DFT results

| Compound | Space group | System | Method | Remark | Bulk elastic modulus [GPa] |
|---|---|---|---|---|---|
| CoMn$_{7}$ | Fm$\bar{3}$m | - | r2SCAN meta-GGA | not the ground state; doubtful | 309 |
| Ca$_{3}$AsBrCl$_{2}$ | P4/mmm | - | PET-MAD-S 1.6+D3(BJ) (machine-learned potential) | - | 40 |
| Ti$_{2}$Co$_{3}$NiSi$_{4}$ | C222 | - | GGA-PBEsol | - | 192 |
| CaLaAuCd | F$\bar{4}$3m | - | r2SCAN meta-GGA | - | 54 |
| TiCoGe | P$\bar{6}$2m | - | GGA-PBEsol | - | 189 |
| Ta$_{3}$Nb$_{2}$Rh | P4/mmm | - | SevenNet-l3i5 (machine-learned potential) | - | 210 |
| Fe$_{3}$CoPdNi | P3m1 | - | PET-OMat-S (machine-learned potential) | - | 168 |
| MnFe$_{3}$PdNi$_{5}$ | Pmm2 | - | GGA-PBEsol | - | 119 |
| BaPdAgGa | R3m | - | r2SCAN meta-GGA | - | 53 |
| Pb$_{2}$MnNSb | P4/mmm | - | PET-OMat-S (machine-learned potential) | not the ground state | 53 |
| MnSe (manganese selenide) | P6$_{3}$/mmc | - | r2SCAN meta-GGA | not the ground state; doubtful: it relaxed to a cell whose proportions differ from the given one's by over 8% | 73 |
| Ta$_{4}$IrZn$_{3}$ | Pmmm | - | GGA-PBEsol | - | 199 |
| RhCu$_{5}$ | Amm2 | - | PET-OMat-S (machine-learned potential) | - | 158 |
| Sc$_{6}$In$_{2}$N | Fm$\bar{3}$m | - | r2SCAN meta-GGA | - | 80 |
| Nb$_{2}$Ni$_{2}$GeSi | Pmc2$_{1}$ | - | PET-OMat-S (machine-learned potential) | - | 194 |
| K2MgI4 | Cmmm | - | r2SCAN meta-GGA | - | 11 |
| Au$_{2}$Zn$_{3}$Ga$_{3}$ | R32 | - | PET-OMAD-S (machine-learned potential) | - | 98 |
| HfMgTi$_{2}$As$_{2}$ | I4mm | - | SevenNet-0 (machine-learned potential) | - | 124 |
| W$_{2}$CoPtNi$_{2}$ | P4mm | - | GGA-PBEsol | - | 275 |
| FeCo$_{2}$Al$_{3}$ | I4/mmm | - | r2SCAN meta-GGA | - | 199 |
| Pb2BiTaO6 | C2/m | - | MACE-MPA-0+D3(BJ) (machine-learned potential) | - | 129 |
| BaRu2AsP | I4mm | - | PET-OMAD-S (machine-learned potential) | - | 84 |
| Ru$_{2}$Co$_{2}$Ag | I4mm | in the Ru$_{2}$Co$_{2}$Cu lattice | PET-OMat-S (machine-learned potential) | - | 308 |
| Nb2ZrTaW4Si4 | Amm2 | - | HSE06 hybrid DFT | - | 241 |
| SrTiH$_{4}$ | R$\bar{3}$m | - | HSE06 hybrid DFT | - | 73 |
| ZrCoCu$_{4}$ | F$\bar{4}$3m | - | EAM (force field) | - | 144 |
| Cr$_{3}$Si (trichromium silicide) | Fm$\bar{3}$m | - | optB86b-vdW | - | 213 |
| BaMgO2 | P4/mmm | - | MACE-MPA-0 (machine-learned potential) | - | 89 |
| In3P2As | I4/mmm | - | PET-OMat-S (machine-learned potential) | - | 61 |
| Nb$_{2}$CrN$_{3}$ | I4/mmm | - | PET-OMat-S (machine-learned potential) | - | 270 |
| TiZn$_{7}$ | Fm$\bar{3}$m | - | GGA-PBEsol | - | 96 |
| CaHfN$_{2}$ | Pmmn | - | PET-OMat-S (machine-learned potential) | - | 115 |